{"formula": "BaTiO", "sg": "#63", "xc": "DFT-r2SCAN", "formation energy [eV/atom]": -1.86}